Calculated properties

MACE-MPA-0 (machine-learned potential) predicts that orthorhombic BiSbS₂O₂ (Cmcm, no. 63) (remark: doubtful: the cell and its end members may not have kept one structure) has a mixing enthalpy with respect to I4/mmm BiSO and I4/mmm SbSO of -18.18 meV per atom.
SOGGA predicts that BiSb3S4O4 (Amm2) (remark: doubtful: the cell and its end members may not have kept one structure) has a mixing enthalpy with respect to I4/mmm BiSO and I4/mmm SbSO of -4.279 meV per atom.